DFT results

| Compound | Space group | System | Theory | Remark | Surface energy per unit area [J/m^2] |
|---|---|---|---|---|---|
| VGa2Al8 | P-1 | (001) surface, 6.9 Å film | DFT-r2SCAN | doubtful: it includes the strain energy of another functional's geometry | 0.94 |
| Sc3Rh2Al | P4/mmm, tetragonal | (101) surface, film 12.3 angstroms in thickness | DFT-HSE06 | doubtful: it includes the strain energy of another functional's geometry | 1.92 |
| BaPdInSn2 | I4mm, tetragonal | (100) surface, film 7.3 angstroms in thickness | HISS | doubtful: it includes the strain energy of another functional's geometry | 0.70 |
| Pd5Ag | P4/mmm, tetragonal | (110) surface, film 11.7 angstroms in thickness | DFT-r2SCAN | - | 1.60 |
| YHfPt4Ga2 | P-6m2 | (11-20) surface, 8.6 Å film | DFT-HSE06 | doubtful: it includes the strain energy of another functional's geometry | 1.65 |
| UBi2O6 | P-3m1 | (11-20) surface, 3.9 Å film | DFT-HSE06 | - | 0.11 |
| La8Al2Ge | C2/m | (100) surface, 8.8 Å film | DFT-HSE06 | doubtful: it includes the strain energy of another functional's geometry | 0.95 |
| monoclinic wolframite-type CuWO4 | - | (001) surface, film 7.5 angstroms in thickness | AM05 | not the ground state; doubtful: it includes the strain energy of another functional's geometry | 0.85 |
| PbClI | P4/nmm | (100) surface, 11.8 Å film | DFT-PBEsol | - | 0.14 |
| Ti2Mo2N3 | I4/mmm, tetragonal | (100) surface, film 6.3 angstroms in thickness | vdW-DF3-opt1 | doubtful: it includes the strain energy of another functional's geometry | 2.07 |
| LuH2O2Cl | P2_1/m, monoclinic | (010) surface, film 3.5 angstroms in thickness | SCAN+rVV10 | doubtful: it includes the strain energy of another functional's geometry | 0.52 |
| YNbAsO | P4/nmm, tetragonal | (100) surface, film 3.9 angstroms in thickness | DFT-HSE06 | doubtful: it includes the strain energy of another functional's geometry | 1.36 |
| Ca4AuZn | P4/mmm, tetragonal | (110) surface, film 10.3 angstroms in thickness | DFT-PBEsol | - | 0.64 |
| Ti5TaIn4 | P4/mmm, tetragonal | (101) surface, film 11.7 angstroms in thickness | PET-OMat-S (machine-learned potential) | - | 1.44 |
| thortveitite-type Ca2As2O7 | C2/m | (110) surface, 5.5 Å film | MACE-MPA-0+D3(BJ) (machine-learned potential) | doubtful: the cells may differ in a second way, such as a distortion that only some of them made, so their differences needn't come from the stated change | 0.92 |
| Ru3Ga2Al | Cmmm, orthorhombic | (010) surface, film 19.0 angstroms in thickness | BLYP | doubtful: it includes the strain energy of another functional's geometry | 1.02 |
| V2MoCr | Fm-3m, cubic | (110) surface, film 8.4 angstroms in thickness | DFT (LDA) | doubtful: it includes the strain energy of another functional's geometry | 3.14 |
| Ti3Ir2In3 | P-62m, hexagonal | (10-10) surface, film 12.6 angstroms in thickness | r²SCAN+SOC | doubtful: it includes the strain energy of another functional's geometry | 1.87 |
| Sc6MnAs2 | P-62m, hexagonal | (10-10) surface, film 18.7 angstroms in thickness | DFT (LDA) | doubtful: it includes the strain energy of another functional's geometry | 1.25 |
| MgRh4Se8 | F-43m | (001) surface, 15.6 Å film | DFT-PBEsol | - | 0.42 |
| SrCaCu2P2 | P-3m1, trigonal | (11-20) surface, film 4.0 angstroms in thickness | PET-MAD-S 1.6 (machine-learned potential) | - | 1.06 |
| Pr2CuO4 | I4/mmm, tetragonal | (100) surface, film 9.8 angstroms in thickness | DFT-PBEsol | - | 1.13 |
| Zn5S2SeTe2 | I-4m2, tetragonal | (100) surface, film 6.1 angstroms in thickness | MACE-MPA-0 (machine-learned potential) | - | 0.28 |
| TaSi | P2_13, cubic | (001) surface, film 10.0 angstroms in thickness | DFT-r2SCAN | - | 2.32 |
| Co4Al5Si | C2/m, monoclinic | (010) surface, film 7.9 angstroms in thickness | DFT-r2SCAN | - | 1.97 |
| FeCo4Ni8 | C2/m | (001) surface, 10.1 Å film | EAM (force field) | - | 2.29 |
| LaYNiCu | Amm2 | (010) surface, 3.8 Å film | DFT-PBEsol | - | 1.14 |
| TaPd2 | Immm, orthorhombic | (100) surface, film 4.3 angstroms in thickness | DFT-PBEsol | - | 2.52 |
| NaAsS2 | C2/c, monoclinic | (001) surface, film 13.7 angstroms in thickness | DFT-PBEsol | - | 0.20 |
| NbGa | I4_1/amd, tetragonal | (001) surface, film 19.7 angstroms in thickness | DFT-r2SCAN | - | 2.33 |
| Rb2MgClBr3 | Immm, orthorhombic | (100) surface, film 12.5 angstroms in thickness | HSE12+SOC | doubtful: it includes the strain energy of another functional's geometry | 0.18 |
| LaYIrGa | Amm2, orthorhombic | (010) surface, film 8.3 angstroms in thickness | HISS | doubtful: it includes the strain energy of another functional's geometry | 0.92 |